At the DFT-r2SCAN level, an O atom (bonded to 4 Zn; 3.98 Å from the defect) at interstitial H (charge -1; as H on metal; nearest metals Zn at 1.7 Å, Zn at 1.8 Å, Zn at 2.2 Å, Zn at 2.7 Å and Zn at 2.7 Å) in a-In-Zn-O (cation ratio In:Zn = 1:5) (remark: such values missed their lab check; a learned potential made the glass; usually not the lowest form at this charge) shows an electric quadrupole coupling constant C_Q of the O-17 nucleus of -2.05 MHz and a quadrupolar asymmetry parameter ηQ of 0.38.
At the LAK on r²SCAN geometries level, an O atom (bonded to 3 In; 2.62 Å from the defect) at an O vacancy with one H 3.7 Å away (charge +1; as H on metal; the missing O was bonded to 3 In and 1 Zn; the metals nearest to the vacant site are Zn at 1.6 Å, In at 2.1 Å, In at 2.6 Å, Zn at 3.0 Å and In at 3.0 Å) in amorphous In-Ga-Zn oxide (In:Ga:Zn = 5:1:3) (remark: such values missed their lab check; a learned potential made the glass) shows an electric quadrupole coupling constant C_Q of the O-17 nucleus of 4.12 MHz.
At the LAK on r²SCAN geometries level, an O atom (bonded to 4 Zn; 3.58 Å from the defect) at interstitial H (charge -1; as a hydroxyl; nearest metals Zn at 2.4 Å, Zn at 2.5 Å, Zn at 2.5 Å, Zn at 2.6 Å and Ga at 2.8 Å) in a-Ga-Zn-O (cation ratio Ga:Zn = 1:5) (remark: such values missed their lab check; a learned potential made the glass; metals trap two of the electrons, and in HSE06 such forms are almost never as stable as charge +1; includes a lasting rearrangement of the glass) shows an electric quadrupole coupling constant C_Q of the O-17 nucleus of -2.18 MHz.
At the HSE06 on r²SCAN geometries level, an O atom (bonded to 1 In and 2 Ga; 3.14 Å from the defect) at an O vacancy holding one H (charge -1; as H on metal; the missing O was bonded to 2 Ga and 1 Zn; nearest metals Ga at 1.5 Å, Ga at 1.6 Å, Zn at 2.0 Å, Ga at 3.5 Å and Zn at 3.5 Å) in amorphous In-Ga-Zn oxide (In:Ga:Zn = 1:3:2) (remark: such values missed their lab check; a learned potential made the glass; metals trap two of the electrons, and in HSE06 such forms are almost never as stable as charge +1) shows an electric quadrupole coupling constant C_Q of the O-17 nucleus of 5.18 MHz.
According to HSE06 on r²SCAN geometries, an O atom (neighbours Ga at 1.91 Å (which has 4 O), Ga at 2.02 Å (6 O), In at 2.16 Å (4 O), In at 2.29 Å (6 O); 2.45 Å from the defect) at interstitial H (charge -1; as H on metal; nearest metals Ga at 1.7 Å, In at 2.1 Å, In at 2.1 Å, In at 2.9 Å and Ga at 3.2 Å) in a-In–Ga–Zn–O with cation ratio In:Ga:Zn = 3:2:1 (remark: such values missed their lab check; a learned potential made the glass; usually not the lowest form at this charge; the sign means little, as η is near 1) has an electric quadrupole coupling constant C_Q of the O-17 nucleus of 2.34 MHz and a quadrupolar asymmetry parameter ηQ of 0.85.
According to LAK on r²SCAN geometries, an O atom (neighbours In at 2.03 Å (which has 6 O), In at 2.03 Å (6 O), In at 2.10 Å (6 O); 3.63 Å from the defect) at an O vacancy holding one H (charge -1; as H on metal; the missing O was bonded to 3 In; nearest metals In at 1.8 Å, In at 2.1 Å, In at 2.4 Å, In at 3.4 Å and In at 3.6 Å) in a-In-Zn-O (cation ratio In:Zn = 5:1) (remark: such values missed their lab check; a learned potential made the glass; it may ionize in a larger cell; metals trap two of the electrons, and in HSE06 such forms are almost never as stable as charge +1) has an electric quadrupole coupling constant C_Q of the O-17 nucleus of 3.75 MHz and a quadrupolar asymmetry parameter ηQ of 0.13.
According to HSE06 on r²SCAN geometries, an O atom (bonded to 3 Ga; 2.70 Å from the defect) at an O vacancy with one H 3.2 Å away (charge -1; as H on metal; the missing O was bonded to 3 Ga; the metals nearest to the vacant site are Ga at 1.6 Å, In at 1.8 Å, Ga at 2.1 Å, Ga at 3.1 Å and Ga at 3.4 Å) in a-In-Ga-O (cation ratio In:Ga = 1:5) (remark: such values missed their lab check; a learned potential made the glass; metals trap two of the electrons, and in HSE06 such forms are almost never as stable as charge +1) has an electric quadrupole coupling constant C_Q of the O-17 nucleus of 4.69 MHz.
At the DFT-r2SCAN level, an O atom (bonded to 3 Ga; 2.84 Å from the defect) at interstitial H (charge +1; as a hydroxyl; nearest metals Ga at 2.4 Å, Ga at 2.4 Å, Ga at 2.8 Å, Ga at 3.0 Å and Ga at 3.3 Å) in am-Ga2O3 (remark: such values missed their lab check; a learned potential made the glass) shows an electric quadrupole coupling constant C_Q of the O-17 nucleus of 4.25 MHz and a quadrupolar asymmetry parameter ηQ of 0.77.
According to LAK on r²SCAN geometries, an O atom (bonded to 2 Ga and 2 Zn; 3.34 Å from the defect) at an O vacancy (charge 0; the missing O was bonded to 3 Ga; nearest metals Ga at 1.6 Å, Ga at 1.7 Å, Ga at 2.3 Å, Ga at 3.2 Å and Ga at 3.3 Å) in a-Ga-Zn-O (cation ratio Ga:Zn = 5:1) (remark: such values missed their lab check; a learned potential made the glass; includes a lasting rearrangement of the glass) has an electric quadrupole coupling constant C_Q of the O-17 nucleus of -3.26 MHz.
At the DFT-r2SCAN level, an O atom (bonded to 2 Ga and 1 Zn at 1.83 to 2.00 Å) (the lower in coupling of 2 such) in a-Ga-Zn-O (cation ratio Ga:Zn = 1:2) (defect-free, quenched sample 4) (remark: such values missed their lab check; a learned potential made the glass) shows an electric quadrupole coupling constant C_Q of the O-17 nucleus of 4.34 MHz and a quadrupolar asymmetry parameter ηQ of 0.73.
According to LAK on r²SCAN geometries, an O atom (bonded to 2 In and 2 Zn; 3.08 Å from the defect) at interstitial H (charge -1; as H on metal; nearest metals In at 1.9 Å, In at 2.0 Å, In at 3.0 Å, Zn at 3.5 Å and Zn at 3.6 Å) in a-In–Ga–Zn–O with cation ratio In:Ga:Zn = 2:1:3 (remark: such values missed their lab check; a learned potential made the glass; usually not the lowest form at this charge; includes a lasting rearrangement of the glass) has an electric quadrupole coupling constant C_Q of the O-17 nucleus of 2.66 MHz.
According to DFT-r2SCAN, an O atom (bonded to 3 In and 1 Ga; 3.62 Å from the defect) at interstitial H (charge +1; as a hydroxyl; nearest metals In at 2.4 Å, In at 2.4 Å, In at 2.7 Å, Ga at 2.7 Å and Ga at 2.9 Å) in amorphous In-Ga oxide (In:Ga = 2:1) (remark: such values missed their lab check; a learned potential made the glass) has an electric quadrupole coupling constant C_Q of the O-17 nucleus of -3.37 MHz and a quadrupolar asymmetry parameter ηQ of 0.35.
According to DFT-r2SCAN, an O atom (bonded to 3 In and 1 Zn; 3.57 Å from the defect) at interstitial H (charge -1; as a hydroxyl; nearest metals Zn at 2.4 Å, In at 2.5 Å, Zn at 2.6 Å, In at 2.8 Å and In at 3.1 Å) in amorphous In-Zn oxide (In:Zn = 2:1) (remark: such values missed their lab check; a learned potential made the glass; metals trap two of the electrons, and in HSE06 such forms are almost never as stable as charge +1; includes a lasting rearrangement of the glass; the sign means little, as η is near 1) has an electric quadrupole coupling constant C_Q of the O-17 nucleus of -2.46 MHz and a quadrupolar asymmetry parameter ηQ of 0.95.
According to HSE06 on r²SCAN geometries, an O atom (bonded to 2 Ga and 1 Zn; 3.41 Å from the defect) at interstitial H (charge +1; as a hydroxyl; nearest metals Ga at 2.3 Å, Ga at 2.6 Å, Ga at 2.7 Å, Ga at 3.1 Å and Ga at 3.3 Å) in a-Ga-Zn-O (cation ratio Ga:Zn = 2:1) (remark: such values missed their lab check; a learned potential made the glass; includes a lasting rearrangement of the glass) has an electric quadrupole coupling constant C_Q of the O-17 nucleus of 5.90 MHz.
At the DFT-r2SCAN level, an O atom (bonded to 3 In; 3.12 Å from the defect) at an O vacancy (charge 0; the missing O was bonded to 2 In and 1 Ga; nearest metals Ga at 1.5 Å, In at 1.7 Å, In at 2.2 Å, Ga at 3.3 Å and Ga at 3.5 Å) in a-In–Ga–Zn–O with cation ratio In:Ga:Zn = 1:1:2 (remark: such values missed their lab check; a learned potential made the glass) shows an electric quadrupole coupling constant C_Q of the O-17 nucleus of 4.76 MHz and a quadrupolar asymmetry parameter ηQ of 0.40.
According to HSE06 on r²SCAN geometries, an O atom (bonded to 1 In and 2 Ga; 3.46 Å from the defect) at an O vacancy holding one H (charge -1; as H on metal; the missing O was bonded to 3 Ga; nearest metals Ga at 1.9 Å, Ga at 2.1 Å, Ga at 2.4 Å, Ga at 2.7 Å and Ga at 3.4 Å) in a-In-Ga-O (cation ratio In:Ga = 1:2) (remark: such values missed their lab check; a learned potential made the glass; it may ionize in a larger cell; metals trap two of the electrons, and in HSE06 such forms are almost never as stable as charge +1; the sign means little, as η is near 1) has an electric quadrupole coupling constant C_Q of the O-17 nucleus of 5.25 MHz.